Simulation summary

formula & space group & case & method & remark & result \\
\hline
ordered Cd0.5Zn0.5O & Pna2_1 & - & r²SCAN, an upper bound & - & stabilisation energy of the polar phase relative to the non-polar reference 48.4 meV atom⁻¹; polarization switching barrier 48.4 meV atom⁻¹ \\
Al1 S1 Si2 & P-3m1 & - & r²SCAN+D4 & - & shear modulus 30 GPa; E 74 GPa \\
Li2CoZnH6 & Fm-3m & - & PBEsol & - & formation energy per atom -0.21 eV/atom \\
Re1 Si1 Ti2 & Ama2 & - & PBEsol & - & volume per atom 14.2 Å^3/atom \\
Si3 Y1 & I4/mmm & - & linear response in r²SCAN & - & dimensionless e-ph coupling constant 0.61 \\
Sr2As & R-3m & - & optB86b-vdW & - & formation energy per atom -0.89 eV/atom \\
Ge3SiO8 & P3221 & (12-31) surface & r2SCAN & may be polar & surface energy 1.57 J m-2 \\
As1 Cs3 Te3 & C2/c & (110) facet & r²SCAN+rVV10 & - & E_vac − E_VBM 4.14 eV \\
In1 O6 Sn1 Ta1 & P312 & - & r2SCAN & - & volume per atom 11.8 Å^3/atom \\
Bi1 Cs3 Sb1 Y1 & Pbcm & temperature: 300 & Boltzmann equation in r²SCAN & - & r2SCAN direction-averaged lattice thermal conductivity κL at 300 K 0.37 W/(m·K); 300 K lattice thermal conductivity (LTC) in the lowest-κ direction from r2SCAN Boltzmann transport calculations 0.29 W/(m·K); max/min LTC anisotropy at 300 K (DFT-r2SCAN + BTE) 1.81; average relative linewidth ⟨Γ/ω⟩ at 300 K from the r2SCAN phonon Boltzmann equation 4.01 %; fraction of the phonon thermal conductivity carried by interband tunneling at 300 K (r2SCAN BTE) 20.66 % \\
Nb3MoC3H & P4/mmm & - & r2SCAN & - & volume per atom 10.7 Å^3/atom \\
Fe7TaO12 & Cc & - & r2SCAN & - & formation energy per atom -1.86 eV/atom \\
LaAg2O4 & C2/c & - & r2SCAN & - & shear modulus 43 GPa; E 116 GPa \\
Co1 Fe2 O6 Tc1 & R3 & - & r²SCAN+U with independent particles and r²SCAN+U's gap & - & spread in the absorption edge across light polarizations 0.02 eV; independent-particle electronic dielectric constant 7.35; abs. coeff. (589 nm) 12.79 per μm; theoretical maximum solar cell efficiency for a film 30 nm thick 13.4 % \\
Ba1 La1 N6 Re2 & P4/mmm & - & r2SCAN & - & density 9.71 g/cm3; formation energy ΔEcp relative to the most competing phases 105 meV atom⁻¹; cohesive energy 5.66 eV/atom; DOS at EF 0.27 per eV per atom \\
Ba2GeP2N6 & C2221 & wavelength: 248, thickness: 2000, diameter: 50, bias: 3, gap: HSE06, bands: semilocal & a photodiode's simulation (drift-diffusion, with HSE06's gap and AMSET on r²SCAN's bands) & - & photodetector bandwidth 0.60 GHz; QE (λ = 248 nm) 100 %; bandwidth-efficiency product 0.60 GHz; photodiode saturation current density 58.9 A/cm² \\
ordered W0.5Mo0.5S4 & P1 & - & r2SCAN & - & high-frequency dielectric constant 7.72 \\
double perovskite La2MnTiO6 & - & - & r²SCAN+U & - & MFP above which phonons contribute half of κL at 300 K from the Boltzmann transport equation with r²SCAN+U 43.0 nm; Γ_4ph/Γ_total of heat-carrying phonons at 300 K (r2SCAN+U, BTE) 5.7 %; lattice heat conductivity per unit linear thermal expansivity λ_lat/α (r2SCAN+U, 300 K) 0.41 MW/m \\
Na2MgCdP2 & P3m1 & - & r2SCAN & - & formation energy per atom -0.54 eV/atom \\
Al1 Be1 Rh1 Se4 & Imma & - & r2SCAN & - & density 5.65 g/cm3; formation energy ΔEcp relative to the most competing phases 38 meV atom⁻¹; cohesive energy 4.06 eV/atom \\
Au2 In3 Sn1 & P-4m2 & - & r2SCAN & - & density 9.83 g/cm3; formation energy ΔEcp relative to the most competing phases 2 meV atom⁻¹; cohesive energy 3.12 eV/atom; DOS at EF 0.34 per eV per atom \\
Co4Rh2O9 & P-3c1 & (10-14) surface, no spin & r2SCAN & - & surface energy 2.22 J m-2 \\
NaScTi7O16 & Pmm2 & - & B3LYP & - & formation energy per atom -3.29 eV/atom \\
Nb4 Ni4 O24 Sb3 Ta1 & P-1 & - & r²SCAN+U & - & bulk modulus B 194 GPa \\